Computed values

* Bi₂SSb₂Te₅ (R3m): LDA conduction-band effective mass 0.19 m_0
* O₈PbSi₂Sn (Cmm2): PBEsol conduction-band effective mass 0.22 m_0
* In₂SnTe₅ (P1): PBEsol (remark: doubtful: the gap is so narrow that the bands may be inverted) conduction-band effective mass 0.35 m_0
* HgPbSeTe (Cm): PBEsol conduction-band effective mass 0.58 m_0
* K2AuH5 (I4mm): PBEsol+D3 conduction-band effective mass 0.88 m_0
* As₄Ca₃Cd₂Cu₂ (P3̄m1): PBEsol (remark: doubtful: the gap is so narrow that the bands may be inverted) conduction-band effective mass 0.80 m_0
* Al₃GaIn₃P₇ (R3m): PBEsol conduction-band effective mass 0.15 m_0
* chalcopyrite Sb₂SiZn: PBEsol conduction-band effective mass 0.15 m_0